## CrFeCoPb (F-43m)
PBEsol results
remark: without LO-TO splitting
highest Γ-point phonon frequency: 220 cm-1